We ran PET-OMAD-S (machine-learned potential) on tetragonal SrZrO2S (P4mm, tetragonal) (remark: without LO-TO splitting) and found that its highest phonon wavenumber at q = 0 (without LO–TO splitting) is 494 1/cm.
When trigonal FrK2F3 (P-3m1, trigonal) (+2.4% uniaxial strain parallel to [0001]) is calculated with PET-MAD-S 1.6 (machine-learned potential) (remark: without LO-TO splitting), the highest phonon wavenumber at q = 0 (without LO–TO splitting) is 252 1/cm.
When tetragonal TiZr4 (I4/m, tetragonal) is calculated with DFT (PBEsol) (remark: without LO-TO splitting), the highest phonon wavenumber at q = 0 (without LO–TO splitting) is 185 1/cm.
We ran DFT (PBEsol) on tetragonal Ba4Hg (I4/m, tetragonal) (in the unit cell of Ba4Zn) (remark: without LO-TO splitting) and found that its highest phonon wavenumber at q = 0 (without LO–TO splitting) is 88 1/cm.